Simulation summary

At the PBEsol on HSE06 geometries level, Ru_{i} in alpha-aluminum(III) oxide [R-3c, rhombohedral] (charge -1, spin 1/2, about C1 symmetry, nucleus: Al with 6 O at 1.86 to 2.05 Å, 2.88 Å from the atom with the most spin) (remark: this charge is never the stable one) shows an e²qQ/h of ²⁷Al of -6.69 MHz and a spin density integrated over the atom's Voronoi cell of 0.016 electrons.
At the PBEsol on HSE06 geometries level, the Ti_{Al}–Mg_{Al} complex in wurtzite aluminium nitride (charge -1, spin 1/2, about Cs symmetry, nucleus: Al with 4 N at 1.85 to 1.89 Å, 3.03 Å from the atom with the most spin, mean of 2 alike) shows an e²qQ/h of ²⁷Al of -3.44 MHz and a spin density integrated over the atom's Voronoi cell of 0.007 electrons.